[MACE-MPA-0 (machine-learned potential)] CrAgSe4 (P2/m): K0 = 32 GPa
[r²SCAN] Ba2Lu2O5 (P4/mmm), +1.5% biaxial strain in the (001) plane: strain energy = 5.817 meV/atom, average in-plane stress (tensile positive) = 3.576 GPa
[PET-OMat-S (machine-learned potential)] Ta3NbPt (Cm): formation enthalpy = -0.2 eV per atom
[GFN1-xTB (tight binding)] In3P2As (P-3m1), uniaxially strained by -0.5% along [0001]: strain energy = 0.019 meV/atom, uniaxial normal stress (compression negative) = -0.283 GPa